Calculated properties

| formula | functional | ideal work of separation [J/m^2] | shortest nearest-neighbour distance across the interface [Å] | ΔΦ (Nb$_{3}$Te$_{4}$ relative to Sn) [eV] |
|---|---|---|---|---|
| P63/m Nb3Te4(10-10) on I41/amd Sn(110) | r2SCAN+rVV10 | 1.10 | 2.83 | -0.84 |